DFT results

* underdense amorphous InGaZnO4 of density 5.24 g/cm³, H atom (neighbours Zn at 1.57 Å (which has 2 O), In at 2.08 Å (4 O); nearest O at 2.75 and 2.81 Å) at an O vacancy with one H 3.8 Å away (charge 0; as H on metal; the missing O was bonded to 1 In and 2 Zn; the metals nearest to the vacant site are Zn at 1.8 Å, In at 1.9 Å, Zn at 2.1 Å, Zn at 2.5 Å and Zn at 3.2 Å): r2SCAN (remark: not checked against measurements; a learned potential made the glass; this form is never the stable one in HSE06) ¹H Fermi contact hyperfine coupling 4.8 MHz, ¹H HFCC (smallest-magnitude principal component) 4.0 MHz, middle eigenvalue of the ¹H hyperfine matrix (ordered by magnitude) 4.4 MHz, ¹H A-tensor principal value (largest by absolute value) 6.1 MHz
* amorphous Ga2O3 (a-Ga2O3), H that isn't a hydroxyl's at an O vacancy holding one H (charge 0; with one electron trapped on metals): HSE06 on r2SCAN geometries (remark: not checked against measurements; a learned potential made the glass; such forms are almost never the stable ones; some sites may ionize in a larger cell) average isotropic ¹H hyperfine coupling constant over 33 sites 60 MHz, minimum isotropic ¹H hyperfine coupling constant over 33 sites -40 MHz, highest isotropic hyperfine constant a_iso of ¹H across 33 sites 299 MHz, ¹H isotropic hyperfine coupling (A_iso) scatter (1σ, N = 33 sites) 77 MHz, ¹H isotropic hfc, mean over 11 sites where it bonds to 1 Ga 78 MHz, ¹H isotropic hfc, mean over 19 sites where it bonds to 2 Ga 46 MHz